Pt<sub>2</sub>Al<sub>3</sub> [P-3m1, No. 164], freestanding 0.42-nm-thick (01-12)-oriented thin film, 6-atomic-layer-thick film / PBEsol on rescaled r²SCAN geometries / g(E<sub>F</sub>), electronic density of states per atom at the Fermi level 0.461 states/(eV atom)
tantalum disilicide (TaSi<sub>2</sub>) [P6<sub>2</sub>22, No. 180], freestanding 2.4-nm-thick (0001)-oriented thin film, 11-atomic-layer-thick film / DFT (r2SCAN) / g(E<sub>F</sub>), electronic density of states per atom at the Fermi level 0.497 states/(eV atom)
titanium disilicide (TiSi<sub>2</sub>) [Cmcm, No. 63], suspended 0.78 nm diameter [100]-oriented nanowire, 12 atoms per unit cell, composition Ti<sub>4</sub>Si<sub>8</sub> / RPBE on rescaled r²SCAN geometries / g(E<sub>F</sub>), electronic density of states per atom at the Fermi level 0.596 states/(eV atom)
OsAl [Pm-3m, No. 221], suspended 1.21 nm diameter [110]-oriented nanowire, 36 atoms per unit cell, composition Al<sub>18</sub>Os<sub>18</sub> / PBEsol on rescaled r²SCAN geometries (remark: functionals differ widely on its moments) / g(E<sub>F</sub>), electronic density of states per atom at the Fermi level 0.925 states/(eV atom)